Simulation summary

Sr₆Pb₂SO (space group Fm3̄m); r²SCAN (remark: doubtful: the cell and its end members may not have kept one structure); alloy formation enthalpy from the Pm3̄m parent compounds Sr₃PbO and Sr₃PbS: -3.711 meV per atom
BVO₄ (space group I4̄); AM05; average volume per atom: 15.3 Å^3/atom
ZrTiTa2Mo6 (space group Amm2); LDA (remark: doubtful: it includes the strain energy of another functional's geometry); alloy formation enthalpy from the Fmm2 parent compounds TiTaMo₃ and ZrTaMo₃: 4.314 meV per atom
HfSn₃S₇Se (space group R3m); GGA-PBEsol (remark: without LO-TO splitting); maximum zone-center phonon frequency (no LO-TO splitting): 325 cm⁻¹